| crystal | symmetry | method | ΔEf [eV per atom] |
|---|---|---|---|
| Au₅Ge₂ | C2/c | DFT-r2SCAN | 0.08 |
| CaAg11Al | C2/m | DFT-r2SCAN | -0.09 |
| NaAgPbCl₄ | Imma | r²SCAN+rVV10 | -1.37 |
| YCoAl₄ | Pmma | DFT-r2SCAN | -0.51 |
| Sc₆IrGe₂ | P6̄2m | DFT-r2SCAN | -0.80 |
| SrCaHfSnO₆ | F4̄3m | DFT-r2SCAN | -2.98 |
| La₂Mg₁₆Zn | R3m | DFT-r2SCAN | -0.09 |
| KAlWO5 | C2/c | DFT-r2SCAN | -2.60 |
| YPd9Al2 | P4/mmm | DFT-r2SCAN | -0.69 |
| Rh2CrSb | I4/mmm | DFT-r2SCAN | -0.36 |
| Sb2O2(Se2O5)(SeO3)2 | Pc | DFT-r2SCAN | -0.97 |
| CsTl(HF₂)₂ | I422 | DFT-r2SCAN | -2.11 |
| Y6PdSi2 | P-62m | DFT-r2SCAN | -0.60 |
| ZrPdZn₂ | F4̄3m | DFT-r2SCAN | -0.49 |
| Ca₂Pd₃Bi₅ | Cmc2₁ | r²SCAN+rVV10 | -0.53 |
| TaNi₂Ru | P4/mmm | DFT-r2SCAN | -0.32 |
| Cs₁₃Nb₂In₆As₁₀ | P1̄ | r²SCAN+rVV10 | -0.63 |
| Na₂TlTaO₄ | I4̄2m | DFT-r2SCAN | -2.21 |
| Tl₂Sc₂US₆ | C2/m | r²SCAN+rVV10 | -1.63 |
| CuAuGa | I4mm | DFT-r2SCAN | -0.09 |
| C5H6Br2N2O2 | Pnma | r²SCAN+rVV10 | -0.22 |
| Sr₃Cu₆Ga₅ | Immm | DFT-r2SCAN | -0.27 |
| Ta₆MnGa₂ | P6̄2m | DFT-r2SCAN | -0.18 |
| YCo5P3 | Cmcm | DFT-r2SCAN | -0.70 |
| Hf2NbN3 | C2/m | DFT-r2SCAN | -1.65 |
| TiIrCu | Cmcm | DFT-r2SCAN | -0.54 |
| Ni₂PaO₆ | C2/m | r²SCAN+U | -1.97 |
| CeY₂NpO₈ | Pmmm | DFT-r2SCAN | -3.58 |
| CrCo₂Ni₉ | P4/mmm | DFT-r2SCAN | 0.03 |
| Ca₅LaMg₄ | P4/mmm | DFT-r2SCAN | -0.04 |
| Ag₂GaGeSe₄ | I4̄ | r²SCAN+rVV10 | -0.28 |
| C₁₀H₂₀N₄O₆ | P2₁/c | r²SCAN+rVV10 | -0.46 |